First-principles data

Sn₃GeSi₂N₈ (space group Pm), +2% biaxial strain parallel to (100) by MACE-MPA-0 (machine-learned potential) -> energy relative to the unstrained cell 7.272 meV/atom, mean in-plane stress, positive in tension 4.188 GPa
CsPbBr3 (space group Pm-3m), on the lattice of CsPbI3 by PBEsol -> mean distance to the nearest neighbour 3.387 Å, mean distance from the Br site to its 2 nearest neighbours 3.128 Å
In₄P₃Cl₃ (space group P1̄) by PBE+D3(BJ) -> volume 24.5 Å³/atom
CrMnO4 (space group Cmmm) by PBE -> energy of formation -1.78 eV/atom